| Crystal | Symmetry | Case | Functional | Formation energy [eV] |
|---|---|---|---|---|
| monoclinic LaYTa$_{2}$O$_{8}$ | P2 | neutral point defect Ta$_{\mathrm{i}}$, 24-atom supercell, referenced to the pure elements | MACE-MPA-0 (machine-learned potential) | 5.28 |
| triclinic Ca$_{2}$Be$_{4}$As$_{3}$P | P1 | neutral point defect P$_{\mathrm{As}}$ (site 3 of 3), 50-atom supercell, referenced to the pure elements | PET-MAD-S 1.6 (machine-learned potential) | -0.25 |